We ran r2SCAN+rVV10 on MgNi₂Bi (P4̄, No. 81) and found that its formation energy is 0.00 eV per atom. We ran r2SCAN+U on Y₃MnO₆ (C2/c, No. 15) and found that its formation energy is -3.46 eV per atom.